Computed values

Ni3Si0.25Sn0.75 [Pm-3m], randomly mixed alloy
functional: r²SCAN
mixing enthalpy ΔH_mix: 19.9 meV/atom
alloy interaction parameter: 0.424 eV per shared site
calculated density: 9.40 g/cm³
excess volume relative to Vegard's law: 0.4 %

Sr(GdxY1−x)2O4 (x = 0.125) [Pnma], randomly mixed alloy
functional: r²SCAN
mixing enthalpy ΔH_mix: 0.5 meV/atom
alloy interaction parameter: 0.018 eV per shared site
total spin moment per atom: 0.00 μB per atom
calculated density: 5.60 g/cm³
excess volume relative to Vegard's law: 0.0 %